* Al₂O₃ (amorphous, 7.2 surface OH per nm²), C atom (in C12H31MoN4; bonded to 3 H and N; C-N 1.47 Å) of reacted Mo(NtBu)2(NMe2)2 (turned into C12H31MoN4 (with H from the slab, on O)), θ = 0.45 nm⁻²: r2SCAN on r2SCAN+rVV10 geometries (remark: one small patch, and a learned potential made the glass; the surface is metastable, as it has a lower form; other products may be lower) ground-state Bader charge of C 0.30 e, Bader charge of C with the core hole (hole charge included) -0.80 e, ΔN_Bader of the adsorbate (core-hole state minus ground state, overestimates charge transfer) 0.07
* bare Cu(111) surface, C atom (bonded to O and 3 C) of intact adsorbed tBuOH, θ = 1.14 nm⁻²: r2SCAN on r2SCAN+rVV10 geometries ground-state Bader charge of C 0.46 e